Relaxed structures from a DFT study of these cases:
- a Si dangling bond (backed by two Si and one O) with added H near the interface of Al-doped HfO2/SiO2 on Si(001)
- a Si dangling bond (backed by two Si and one O) near the interface of Al-doped HfO2/SiO2 on Si(001)

They can include metastable forms and reference structures, such as a clean host or a free molecule. Learned potentials proposed many of the starting structures, and made any amorphous part.

A periodic cell (Al4H5Hf30O130Si122, charge +1), relaxed in r2SCAN:
291
Lattice="10.8885 0 0 0 10.8885 0 1.0586 -0.7859 38.2747" pbc="T T T"
O 2.965 2.812 0.159
Si 9.395 9.201 0.261
Si 1.952 1.559 0.376
Si 9.949 4.258 0.431
Si 6.439 0.769 0.529
Si 1.218 6.523 0.489
Si 7.247 6.92 0.533
Si 4.107 3.857 0.643
Si 4.802 9.927 0.613
Si 0.218 2.614 1.638
Si 0.097 8.138 1.722
Si 8.29 10.772 1.661
Si 5.638 2.58 1.838
Si 8.409 5.364 1.822
Si 2.879 5.456 1.798
Si 5.687 8.129 1.81
Si 2.989 10.848 1.758
Si 9.677 1.286 2.974
Si 1.56 9.469 3.035
Si 1.531 4.01 3.093
Si 7.019 3.989 3.121
Si 4.275 6.787 3.131
Si 4.263 1.279 3.233
Si 9.715 6.768 3.183
Si 7.056 9.434 3.197
Si 0.129 -0.084 4.354
Si 5.67 -0.079 4.535
Si 8.391 2.637 4.454
Si 2.932 2.724 4.487
Si 0.203 5.372 4.487
Si 5.649 5.381 4.46
Si 2.895 8.127 4.479
Si 8.376 8.085 4.57
Si 1.314 1.503 5.624
Si 9.712 4.024 5.846
Si 1.578 6.724 5.84
Si 7.042 1.293 5.852
Si 4.306 4.041 5.862
Si 7.007 6.7 5.884
Si 4.336 9.393 5.865
Si 9.759 9.467 5.856
H 2.169 0.473 6.476
Si 8.39 -0.073 7.204
Si 5.675 2.659 7.197
Si 2.952 5.391 7.21
Si 8.37 5.356 7.244
Si 0.217 8.077 7.199
Si 11.043 2.692 7.26
Si 5.67 8.048 7.258
Si 3.144 10.593 7.477
Si 4.362 1.331 8.643
Si 9.728 1.256 8.592
Si 1.61 4.022 8.569
Si 7.014 3.99 8.604
Si 4.293 6.705 8.617
Si 9.747 6.734 8.598
Si 7.04 9.459 8.575
Si 1.532 9.37 8.651
Si 8.369 2.608 9.948
Si 11.146 5.374 9.94
Si 5.714 -0.077 9.98
Si 11.078 -0.1 9.966
Si 2.933 2.659 9.967
Si 5.66 5.35 9.968
Si 2.935 8.049 9.986
Si 8.38 8.109 9.956
Si 9.773 3.971 11.229
Si 1.574 1.251 11.284
Si 4.311 3.998 11.348
Si 7.003 6.755 11.302
Si 4.304 9.444 11.278
Si 7.057 1.274 11.392
Si 1.586 6.72 11.376
Si 9.71 9.46 11.372
Si 8.445 5.374 12.531
Si 2.968 -0.08 12.627
Si 11.068 2.579 12.616
Si 5.678 2.644 12.723
Si 2.986 5.376 12.724
Si 5.604 8.099 12.683
Si 11.093 8.107 12.71
Si 8.368 -0.094 12.816
Si 1.566 3.952 13.904
Si 7.083 4.101 13.934
Si 4.308 1.252 14.05
Si 9.715 6.709 14
Si 1.615 9.465 14.016
Si 6.923 9.427 14.128
Si 9.758 1.291 14.152
Si 4.319 6.725 14.161
Si 10.916 5.094 15.214
Si 6.259 5.867 15.243
Si 7.909 7.604 15.198
Si 2.756 2.49 15.275
Si 8.606 3.007 15.32
Si 0.611 0.211 15.364
Si 3.054 8.268 15.448
Si 5.274 10.518 15.482
O 1.663 1.38 15.801
O 9.78 4.058 15.762
O 4.17 9.377 15.896
H 3.368 3.164 16.445
O 0.87 5.583 16.505
H 8.263 7.925 16.598
O 7.828 2.636 16.701
O 6.181 5.363 16.795
O 2.317 7.72 16.805
O 11.177 10.373 16.789
O 5.684 0.308 16.891
Si 1.223 6.762 17.542
O 9.756 1.38 17.838
O 10.74 7.543 17.877
Si 8.349 2.104 18.142
Si 10.54 0.019 18.172
O 4.08 5.085 18.241
Si 5.622 5.554 18.291
Si 6.01 0.131 18.48
O 7.272 1.1 18.745
O 6.469 9.501 18.739
O 9.542 9.752 18.684
O 5.711 7.078 18.79
O 1.785 6.097 18.9
O 8.266 7.554 18.968
Si 9.754 8.173 18.993
O 8.589 3.254 19.247
O 6.41 4.628 19.332
O 0.718 0.325 19.362
Si 3.005 5.174 19.439
Si 6.792 8.09 19.437
O 4.818 0.571 19.472
O 2.529 3.652 19.806
Si 7.614 4.083 20.236
O 10.426 8.013 20.446
O 8.551 5.29 20.817
O 3.66 5.85 20.755
Si 11.182 0.675 20.891
O 9.554 0.924 20.912
O 6.728 8.141 21.046
O 6.872 0.14 21.305
O 0.976 2.07 21.345
Si 2.285 3.032 21.282
O 6.937 3.225 21.448
Hf 4.909 0.685 21.458
Si 8.338 0.432 21.834
O 3.524 2.189 21.908
O 0.653 10.331 21.877
O 2.011 4.318 22.246
O 1.902 7.846 22.196
O 3.888 10.125 22.19
Si 9.09 5.685 22.28
Hf 10.861 8.508 22.27
Hf 3.001 6.291 22.549
Al 7.586 8.491 22.479
O 8.849 9.84 22.499
O 10.643 5.506 22.629
O 8.911 7.297 22.667
O 8.171 1.346 23.185
O 8.152 4.792 23.288
O 5.451 1.433 23.383
Hf 6.842 2.948 23.431
O 4.207 7.548 23.505
Al 0.839 4.444 23.638
Hf 2.898 9.297 23.635
O 6.933 8.95 24.055
O 0.785 8.739 24.249
O 5.09 3.77 24.341
O 1.957 5.716 24.328
Hf 3.782 2.055 24.448
O 1.951 3.056 24.531
O 2.62 0.299 24.575
O 10.268 0.529 24.646
O 10.36 3.768 24.631
Hf 8.466 -0.287 24.661
Hf 8.745 5.085 25.265
O 6.921 6.161 25.281
Hf 5.573 7.891 25.251
Hf 11.182 2.04 25.407
O 7.517 3.404 25.382
O 3.966 9.24 25.413
O 10.199 6.317 25.772
O 7.534 0.84 25.856
O 4.334 6.315 25.932
Hf 10.977 8.196 26.049
O 9.227 9.295 26.014
Hf 5.685 4.704 26.142
Hf 2.506 5.327 26.205
O 4.304 1.426 26.307
Hf 2.966 -0.201 26.665
O 1.543 1.433 26.844
O 3.858 3.969 26.866
O 1.494 6.858 27.042
O 6.332 8.51 27.031
O 1.415 9.361 27.123
Hf 8.048 2.232 27.182
O 10.053 2.243 27.153
O 0.971 4.312 27.164
O 8.662 4.652 27.344
O 6.243 3.225 27.577
O 6.12 5.848 27.896
O 9.923 7.671 27.866
Hf 10.385 5.672 28.003
Hf 8.633 9.259 28.02
O 3.831 9.069 28.205
O 7.918 0.359 28.324
Hf 4.383 2.417 28.278
O 3.12 0.749 28.536
Hf 0.93 2.615 28.472
Hf 5.592 7.668 28.721
Hf 2.028 8.018 28.684
O 3.578 6.597 28.989
O 10.163 9.977 29.048
O 2.724 3.334 29.169
Hf 7.073 4.698 29.2
O 7.949 2.819 29.421
O 7.593 8.253 29.364
O 5.412 0.938 29.472
O 10.788 4.088 29.472
O 11.629 6.598 29.611
O 5.186 3.889 29.811
O 8.889 5.763 29.774
Hf 3.879 -0.538 29.894
Hf 7.384 1.069 30.074
O 1.864 9.506 30.122
Hf 3.559 5.005 30.199
O 11.682 1.514 30.262
O 6.423 6.311 30.453
O 5.028 8.681 30.47
Hf 10.922 -0.409 30.726
Al 8.056 7.093 30.747
Hf 10.897 5.355 31.034
O 8.895 0.196 31.133
O 1.937 4.847 31.453
O 3.799 -0.043 31.785
O 6.541 0.32 31.829
O 4.013 6.141 31.79
Al 1.195 2.211 31.874
O 9.446 6.628 32.042
O 7.462 8.26 32.006
Hf 5.406 7.627 32.246
O 10.077 9.18 32.229
O 10.85 3.469 32.352
O 0.914 7.079 32.529
O 11.448 0.674 32.616
O 2.725 2.483 32.635
Si 5.127 0.019 32.661
Hf 7.962 10.034 32.735
Si 10.36 7.714 32.893
O 7.257 3.46 33.127
Hf 2.527 6.023 33.23
O 6.253 6.068 33.209
O 5.628 9.483 33.245
O 3.495 8 33.345
O 5.088 1.388 33.501
O 4.662 3.936 33.511
O 9.14 1.424 33.596
Si 3.914 2.499 33.703
Si 6.163 4.569 33.727
Si 10.676 0.952 34.02
Si 10.932 3.73 34.017
Si 8.276 2.734 34.189
O 1.04 4.933 34.211
O 10.093 7.99 34.493
O 11.388 2.268 34.646
O 9.396 3.865 34.557
O 7.59 -0.458 34.672
O 3.451 -0.433 34.66
Si 3.197 8.861 34.697
O 10.664 -0.337 34.976
O 3.464 5.856 34.991
O 1.62 8.626 35.001
O 3.484 2.133 35.244
O 6.571 4.593 35.283
O 7.462 2.073 35.413
Si 11.005 9.015 35.415
Si 7.051 0.544 35.818
Si 3.861 0.652 35.822
O 4.05 8.225 35.916
O 5.446 0.479 36.156
Si 3.893 6.649 36.303
Si 6.35 4.954 36.809
O 5.275 6.143 36.974
O 10.838 8.91 37.017
O 2.894 0.263 37.09
O 7.825 0.252 37.22
H 10.348 2.926 37.494
O 7.736 5.43 37.463
O 2.778 6.555 37.465
H 5.575 8.818 37.476
O 5.853 3.624 37.563
O 1.239 4.587 38.236
O 9.376 7.231 38.258

A periodic cell (Al4H5Hf30O130Si122, charge -1), relaxed in r2SCAN:
291
Lattice="10.8885 0 0 0 10.8885 0 1.0586 -0.7859 38.2747" pbc="T T T"
O 2.989 2.779 0.097
Si 9.398 9.186 0.287
Si 1.958 1.546 0.4
Si 9.959 4.233 0.455
Si 1.215 6.476 0.518
Si 7.26 6.914 0.543
Si 6.45 0.759 0.564
Si 4.816 9.923 0.629
Si 4.095 3.836 0.655
Si 0.236 2.608 1.667
Si 0.104 8.113 1.725
Si 8.313 10.768 1.685
Si 8.413 5.349 1.829
Si 2.86 5.402 1.842
Si 5.69 8.11 1.816
Si 3.002 10.84 1.775
Si 5.626 2.567 1.857
Si 9.721 1.26 3.004
Si 1.561 9.451 3.027
Si 7.021 3.973 3.132
Si 4.277 6.758 3.137
Si 1.558 3.937 3.172
Si 9.716 6.753 3.193
Si 7.065 9.416 3.201
Si 4.235 1.297 3.276
Si 0.179 10.788 4.372
Si 5.669 -0.089 4.518
Si 8.409 2.625 4.461
Si 5.631 5.344 4.478
Si 0.214 5.36 4.486
Si 2.913 8.123 4.474
Si 2.8 2.553 4.637
Si 8.375 8.069 4.582
Si 7.033 1.289 5.846
Si 4.26 3.979 5.83
Si 1.582 6.723 5.838
Si 9.771 9.463 5.838
Si 9.725 4.028 5.85
Si 6.981 6.694 5.883
Si 4.309 9.439 5.869
Si 1.355 1.083 6.051
H 0.412 0.121 7.037
Si 8.402 -0.066 7.185
Si 5.663 2.662 7.191
Si 11.062 2.715 7.247
Si 2.962 5.381 7.192
Si 8.367 5.362 7.231
Si 0.226 8.088 7.191
Si 5.647 8.074 7.233
Si 2.993 -0.1 7.252
Si 4.337 1.296 8.585
Si 9.739 1.283 8.562
Si 1.597 4.044 8.562
Si 7.008 3.996 8.586
Si 4.285 6.72 8.595
Si 9.754 6.741 8.577
Si 1.567 9.445 8.56
Si 7.033 9.476 8.55
Si 5.697 -0.061 9.949
Si 11.082 -0.094 9.915
Si 8.357 2.607 9.925
Si 2.94 2.657 9.926
Si 5.653 5.362 9.941
Si 11.144 5.389 9.935
Si 2.908 8.081 9.928
Si 8.379 8.122 9.927
Si 1.568 1.256 11.249
Si 9.763 3.975 11.205
Si 4.296 9.444 11.24
Si 4.303 4.002 11.318
Si 1.591 6.747 11.348
Si 7.003 6.763 11.273
Si 9.717 9.478 11.338
Si 7.039 1.282 11.367
Si 8.442 5.38 12.508
Si 2.965 -0.076 12.593
Si 11.067 2.586 12.588
Si 5.667 2.652 12.701
Si 2.979 5.385 12.694
Si 5.599 8.108 12.651
Si 11.09 8.12 12.684
Si 8.362 -0.084 12.781
Si 1.561 3.961 13.882
Si 7.075 4.108 13.914
Si 4.294 1.256 14.028
Si 9.715 6.719 13.976
Si 1.611 9.476 13.993
Si 9.752 1.296 14.124
Si 4.317 6.73 14.134
Si 6.921 9.436 14.098
Si 10.906 5.097 15.19
Si 6.26 5.881 15.218
Si 7.908 7.615 15.173
Si 0.605 0.221 15.336
Si 2.741 2.491 15.252
Si 8.604 3.015 15.288
Si 3.056 8.277 15.415
Si 5.267 10.519 15.448
O 1.649 1.388 15.812
O 9.773 4.063 15.762
O 4.166 9.382 15.9
H 3.356 3.16 16.427
O 0.843 5.582 16.508
H 8.255 7.931 16.579
O 7.829 2.643 16.688
O 6.197 5.39 16.794
O 2.321 7.721 16.788
O 11.163 10.383 16.778
O 5.685 0.296 16.88
Si 1.226 6.768 17.511
O 9.75 1.391 17.866
O 10.752 7.56 17.887
Si 8.339 2.119 18.122
Si 10.543 0.03 18.155
O 4.091 5.101 18.245
Si 5.632 5.576 18.274
Si 6.01 0.138 18.455
O 7.253 1.129 18.747
O 9.553 9.768 18.707
O 5.713 7.093 18.805
O 6.488 9.521 18.766
O 1.785 6.109 18.888
O 8.276 7.563 18.993
Si 9.763 8.185 18.987
O 8.579 3.262 19.245
O 6.404 4.654 19.344
O 0.722 0.338 19.357
Si 3.004 5.194 19.423
Si 6.799 8.102 19.441
O 4.82 0.563 19.472
O 2.538 3.669 19.809
Si 7.61 4.094 20.227
O 10.429 8.022 20.453
O 8.554 5.292 20.824
O 3.646 5.868 20.756
Si 11.188 0.689 20.879
O 9.561 0.942 20.927
O 6.729 8.148 21.057
O 6.877 0.151 21.319
O 0.985 2.08 21.345
Si 2.295 3.042 21.277
Hf 4.913 0.688 21.442
O 6.936 3.238 21.451
Si 8.345 0.442 21.839
O 3.531 2.195 21.907
O 0.658 10.347 21.875
O 1.904 7.855 22.207
O 3.891 10.133 22.198
O 2.023 4.321 22.255
Si 9.095 5.686 22.283
Hf 10.863 8.528 22.262
Hf 2.998 6.293 22.546
Al 7.595 8.493 22.481
O 8.854 9.847 22.505
O 10.645 5.492 22.635
O 8.921 7.299 22.676
O 8.176 1.353 23.195
O 8.156 4.795 23.295
O 5.453 1.437 23.386
Hf 6.841 2.952 23.426
O 4.209 7.549 23.511
Al 0.846 4.438 23.643
Hf 2.902 9.299 23.636
O 6.942 8.95 24.061
O 5.088 3.775 24.343
O 1.959 5.712 24.338
O 0.788 8.748 24.257
Hf 3.786 2.052 24.442
O 1.948 3.048 24.527
O 2.62 0.299 24.582
O 10.364 3.767 24.642
Hf 8.466 -0.285 24.665
O 10.269 0.53 24.656
Hf 8.749 5.083 25.269
O 6.923 6.161 25.285
Hf 5.576 7.892 25.254
Hf 11.186 2.04 25.416
O 7.515 3.405 25.385
O 3.972 9.244 25.417
O 10.197 6.323 25.774
O 7.535 0.839 25.864
O 4.338 6.318 25.937
O 9.228 9.301 26.021
Hf 5.687 4.702 26.143
Hf 10.978 8.201 26.051
Hf 2.509 5.334 26.214
O 4.305 1.428 26.307
Hf 2.969 -0.2 26.671
O 1.546 1.436 26.854
O 3.861 3.971 26.867
O 1.496 6.867 27.043
O 6.331 8.508 27.036
O 1.416 9.366 27.128
Hf 8.049 2.232 27.191
O 10.053 2.244 27.16
O 0.973 4.317 27.166
O 8.664 4.651 27.347
O 6.244 3.224 27.578
O 6.121 5.846 27.897
O 9.922 7.673 27.869
Hf 10.385 5.676 28.014
Hf 8.637 9.264 28.03
O 3.833 9.068 28.208
O 7.916 0.362 28.334
Hf 4.384 2.418 28.283
O 3.127 0.745 28.539
Hf 0.931 2.621 28.484
Hf 5.593 7.666 28.729
Hf 2.029 8.02 28.692
O 3.577 6.594 28.989
O 10.168 9.981 29.049
O 2.728 3.335 29.167
Hf 7.076 4.7 29.204
O 7.952 2.822 29.424
O 7.594 8.255 29.37
O 5.414 0.939 29.475
O 10.793 4.096 29.475
O 11.63 6.602 29.61
O 5.189 3.885 29.812
O 8.888 5.767 29.772
Hf 3.885 -0.541 29.904
Hf 7.385 1.073 30.088
O 1.867 9.508 30.123
Hf 3.566 5.008 30.212
O 11.684 1.519 30.266
O 6.424 6.307 30.449
O 5.028 8.677 30.473
Hf 10.917 -0.407 30.739
Al 8.055 7.093 30.759
O 8.896 0.199 31.132
Hf 10.907 5.361 31.053
O 1.943 4.847 31.447
O 3.8 -0.05 31.79
O 6.537 0.316 31.831
O 4.01 6.155 31.788
Al 1.188 2.213 31.887
O 9.444 6.627 32.043
O 7.457 8.257 32.014
O 10.078 9.174 32.214
O 10.844 3.478 32.343
Hf 5.402 7.633 32.272
O 0.908 7.071 32.515
O 11.434 0.675 32.614
O 2.722 2.484 32.632
Si 5.122 0.026 32.679
Hf 7.952 10.036 32.757
Si 10.359 7.715 32.897
O 7.242 3.461 33.124
Hf 2.535 6.032 33.249
O 6.242 6.067 33.212
O 3.5 8.012 33.349
O 5.639 9.491 33.251
O 5.09 1.414 33.477
O 4.645 3.948 33.512
O 9.13 1.434 33.585
Si 3.905 2.504 33.713
Si 6.153 4.568 33.747
Si 10.659 0.953 34.024
Si 10.92 3.735 34.017
Si 8.259 2.738 34.196
O 1.029 4.941 34.193
O 9.384 3.872 34.543
O 10.08 7.993 34.486
O 11.382 2.272 34.629
O 7.593 -0.452 34.672
O 3.46 -0.425 34.652
Si 3.182 8.873 34.708
O 1.596 8.643 34.95
O 10.638 -0.34 34.965
O 3.459 5.875 34.988
O 3.476 2.126 35.24
O 6.577 4.576 35.288
O 7.461 2.064 35.412
Si 10.991 9.014 35.431
Si 7.054 0.537 35.848
Si 3.851 0.649 35.852
O 4.008 8.229 35.93
O 5.444 0.477 36.127
Si 3.89 6.649 36.326
Si 6.359 4.955 36.827
O 5.307 6.171 36.921
O 10.845 8.899 37.016
O 2.878 0.243 37.09
O 7.828 0.241 37.229
H 10.355 2.891 37.517
O 7.753 5.423 37.454
O 2.791 6.502 37.476
H 5.609 8.828 37.482
O 5.823 3.642 37.565
O 1.236 4.559 38.209
O 9.374 7.228 38.231

A periodic cell (Al4H5Hf30O130Si122, net moment 1 μB), relaxed in r2SCAN:
291
Lattice="10.8885 0 0 0 10.8885 0 1.0586 -0.7859 38.2747" pbc="T T T"
O 2.966 2.807 0.13
Si 9.383 9.205 0.275
Si 1.942 1.565 0.386
Si 9.945 4.269 0.442
Si 6.421 0.77 0.542
Si 1.208 6.536 0.494
Si 7.242 6.929 0.543
Si 4.093 3.858 0.644
Si 4.788 9.931 0.628
Si 0.213 2.623 1.644
Si 0.09 8.148 1.733
Si 8.28 10.782 1.661
Si 2.977 -0.033 1.772
Si 5.623 2.584 1.846
Si 8.401 5.369 1.831
Si 2.871 5.468 1.79
Si 5.684 8.134 1.822
Si 9.675 1.281 2.974
Si 1.537 4.018 3.091
Si 7.013 3.987 3.128
Si 4.272 6.784 3.136
Si 1.551 9.476 3.053
Si 9.711 6.771 3.193
Si 7.058 9.439 3.205
Si 4.251 1.287 3.251
Si 0.123 -0.065 4.36
Si 5.662 -0.082 4.539
Si 8.393 2.635 4.455
Si 2.903 2.729 4.488
Si 0.202 5.371 4.488
Si 5.644 5.375 4.468
Si 2.9 8.131 4.481
Si 8.374 8.085 4.579
Si 1.278 1.526 5.62
Si 9.709 4.025 5.848
Si 1.58 6.726 5.839
Si 7.04 1.292 5.852
Si 4.298 4.027 5.861
Si 7.005 6.697 5.892
Si 4.341 9.387 5.873
Si 9.764 9.47 5.855
H 2.213 0.567 6.531
Si 8.393 -0.075 7.203
Si 5.669 2.651 7.201
Si 11.03 2.701 7.244
Si 2.952 5.385 7.207
Si 8.37 5.358 7.234
Si 0.225 8.084 7.199
Si 5.666 8.049 7.251
Si 3.188 10.561 7.489
Si 4.383 1.3 8.649
Si 9.736 1.259 8.585
Si 1.609 4.009 8.56
Si 7.018 3.985 8.595
Si 4.294 6.706 8.612
Si 9.756 6.731 8.589
Si 1.558 9.364 8.645
Si 7.039 9.455 8.571
Si 11.088 -0.108 9.945
Si 2.946 2.645 9.946
Si 8.373 2.602 9.941
Si 11.155 5.368 9.932
Si 8.388 8.104 9.945
Si 5.731 -0.077 9.988
Si 5.663 5.344 9.957
Si 2.931 8.041 9.984
Si 9.781 3.964 11.218
Si 1.583 1.242 11.268
Si 4.319 3.983 11.337
Si 7.011 6.747 11.29
Si 4.313 9.434 11.268
Si 7.077 1.262 11.396
Si 1.601 6.702 11.376
Si 9.725 9.452 11.359
Si 8.454 5.365 12.52
Si 2.977 -0.09 12.615
Si 11.081 2.571 12.604
Si 5.689 2.633 12.713
Si 2.996 5.355 12.722
Si 5.612 8.091 12.675
Si 11.105 8.095 12.699
Si 8.39 -0.104 12.813
Si 1.576 3.935 13.906
Si 7.091 4.092 13.926
Si 4.315 1.241 14.04
Si 9.726 6.699 13.99
Si 1.624 9.455 14.008
Si 9.776 1.282 14.147
Si 6.937 9.418 14.119
Si 4.33 6.712 14.153
Si 10.922 5.082 15.206
Si 6.272 5.86 15.235
Si 7.921 7.594 15.19
Si 2.765 2.471 15.274
Si 8.617 2.999 15.305
Si 0.625 0.2 15.359
Si 3.067 8.259 15.434
Si 5.282 10.506 15.467
O 1.683 1.357 15.82
O 9.785 4.05 15.769
O 4.181 9.365 15.9
H 3.379 3.145 16.444
O 0.865 5.573 16.511
H 8.273 7.912 16.593
O 7.836 2.625 16.693
O 6.199 5.361 16.798
O 2.328 7.711 16.799
O 11.176 10.364 16.789
O 5.691 0.294 16.887
Si 1.233 6.757 17.53
O 9.76 1.375 17.855
O 10.754 7.542 17.886
Si 8.351 2.102 18.132
Si 10.548 0.013 18.167
O 4.095 5.085 18.247
Si 5.635 5.559 18.284
Si 6.016 0.128 18.469
O 7.267 1.109 18.749
O 9.553 9.75 18.7
O 5.717 7.083 18.79
O 6.488 9.505 18.754
O 1.794 6.096 18.898
O 8.277 7.548 18.984
Si 9.765 8.169 18.993
O 8.59 3.253 19.242
O 6.417 4.644 19.346
O 0.726 0.321 19.362
Si 3.014 5.177 19.435
Si 6.801 8.089 19.438
O 4.824 0.56 19.473
O 2.544 3.652 19.811
Si 7.623 4.083 20.233
O 10.434 8.008 20.453
O 8.569 5.28 20.822
O 3.661 5.852 20.76
Si 11.19 0.675 20.887
O 9.563 0.928 20.919
O 6.731 8.135 21.051
O 6.878 0.139 21.313
O 0.985 2.069 21.345
Si 2.293 3.032 21.282
O 6.945 3.226 21.45
Hf 4.915 0.68 21.45
Si 8.345 0.432 21.836
O 3.53 2.186 21.915
O 0.659 10.332 21.879
O 2.017 4.317 22.249
O 1.906 7.843 22.206
O 3.894 10.123 22.194
Si 9.099 5.681 22.285
Hf 10.865 8.511 22.269
Al 7.593 8.488 22.478
O 8.855 9.839 22.501
O 10.649 5.498 22.643
Hf 3.004 6.285 22.55
O 8.918 7.294 22.672
O 8.177 1.347 23.188
O 8.155 4.791 23.292
O 5.456 1.431 23.383
Hf 6.843 2.947 23.428
O 4.212 7.543 23.511
Al 0.847 4.431 23.644
Hf 2.903 9.292 23.636
O 6.939 8.95 24.055
O 5.088 3.77 24.34
O 1.968 5.699 24.34
O 0.789 8.738 24.256
Hf 3.782 2.05 24.436
O 1.94 3.031 24.509
O 2.622 0.292 24.577
O 10.267 0.52 24.649
O 10.361 3.764 24.641
Hf 8.46 -0.288 24.661
Hf 8.749 5.083 25.267
O 6.922 6.16 25.282
Hf 5.578 7.891 25.253
Hf 11.181 2.032 25.406
O 7.515 3.405 25.384
O 3.971 9.239 25.417
O 10.198 6.322 25.772
O 7.533 0.842 25.858
O 4.34 6.321 25.94
O 9.22 9.298 26.017
Hf 5.686 4.702 26.14
Hf 10.972 8.204 26.052
Hf 2.511 5.344 26.221
O 4.3 1.429 26.303
Hf 2.967 -0.201 26.665
O 1.543 1.437 26.846
O 3.858 3.974 26.865
O 1.487 6.871 27.045
O 6.336 8.512 27.035
O 1.411 9.369 27.127
Hf 8.047 2.234 27.185
O 10.051 2.244 27.155
O 0.973 4.32 27.165
O 8.662 4.652 27.344
O 6.241 3.226 27.577
O 6.12 5.848 27.895
O 9.911 7.672 27.866
Hf 10.382 5.677 28.007
Hf 8.624 9.26 28.023
O 3.829 9.069 28.206
O 7.912 0.363 28.327
Hf 4.38 2.419 28.276
O 3.121 0.748 28.534
Hf 0.925 2.622 28.473
Hf 5.589 7.667 28.724
Hf 2.023 8.024 28.691
O 3.57 6.593 28.984
O 10.156 9.977 29.049
O 2.723 3.335 29.166
Hf 7.07 4.7 29.202
O 7.948 2.822 29.422
O 7.586 8.256 29.37
O 5.409 0.94 29.471
O 10.787 4.096 29.471
O 11.622 6.607 29.611
O 5.184 3.888 29.81
O 8.883 5.766 29.776
Hf 3.879 -0.536 29.896
Hf 7.379 1.074 30.079
O 1.861 9.512 30.122
Hf 3.558 5.006 30.204
O 11.676 1.52 30.26
O 6.417 6.311 30.45
O 5.021 8.68 30.469
Hf 10.913 -0.405 30.73
Al 8.048 7.095 30.755
Hf 10.893 5.362 31.041
O 8.89 0.203 31.132
O 1.932 4.852 31.446
O 3.793 -0.04 31.784
O 6.533 0.322 31.828
O 4.005 6.151 31.786
Al 1.185 2.216 31.876
O 9.437 6.631 32.044
O 7.451 8.263 32.011
O 10.069 9.182 32.221
O 10.839 3.476 32.344
Hf 5.395 7.635 32.258
O 0.902 7.081 32.519
O 11.435 0.679 32.612
O 2.717 2.49 32.63
Si 5.118 0.028 32.667
Hf 7.951 10.039 32.744
Si 10.352 7.719 32.895
O 7.243 3.466 33.126
Hf 2.522 6.033 33.234
O 6.24 6.072 33.207
O 5.623 9.491 33.246
O 3.486 8.012 33.339
O 5.082 1.406 33.487
O 4.648 3.947 33.513
O 9.129 1.432 33.59
Si 3.902 2.507 33.706
Si 6.152 4.575 33.737
Si 10.663 0.956 34.019
Si 10.919 3.736 34.013
Si 8.261 2.74 34.191
O 1.025 4.942 34.197
O 9.383 3.872 34.548
O 10.082 7.996 34.49
O 11.38 2.275 34.634
O 3.442 -0.423 34.654
O 7.581 -0.449 34.669
Si 3.184 8.871 34.697
O 10.649 -0.334 34.968
O 3.452 5.871 34.984
O 1.605 8.634 34.982
O 3.47 2.135 35.239
O 6.568 4.6 35.285
O 7.453 2.074 35.409
Si 10.994 9.019 35.424
Si 7.041 0.547 35.829
Si 3.844 0.656 35.834
O 4.037 8.231 35.908
O 5.434 0.484 36.139
Si 3.878 6.657 36.308
Si 6.342 4.958 36.819
O 5.262 6.146 36.959
O 10.832 8.912 37.017
O 2.879 0.26 37.091
O 7.811 0.251 37.222
H 10.344 2.941 37.499
O 7.725 5.441 37.466
O 2.754 6.563 37.452
H 5.567 8.817 37.49
O 5.841 3.624 37.556
O 1.23 4.599 38.233
O 9.372 7.231 38.244
